CdPbSSe in P3m1, on the lattice of CdHgSSe by HISS -> calculated energy gap 1.19 eV
tetragonal HfS in I4_1md, #109, -2% biaxial strain in the (001) plane by MACE-MPA-0+D3(BJ) (machine-learned potential) -> volume per atom 16.5 Å^3/atom
trigonal Se2Te4Zr3 in P-3m1, #164 by r2SCAN+D3(BJ) -> bulk modulus 29 GPa
monoclinic Cd5PbSe6 in C2/m, #12 by PBEsol -> G_Hill 30.27 GPa, VRH-averaged elastic modulus E 78.91 GPa, maximum phonon frequency at Γ (simulation cell) 165.6 cm⁻¹, mixing enthalpy with respect to Fm-3m PbSe and Fm-3m CdSe -9.971 meV per atom, Poisson's ratio (Voigt–Reuss–Hill average) 0.303, longitudinal wave velocity of the polycrystalline aggregate 3.803 km/s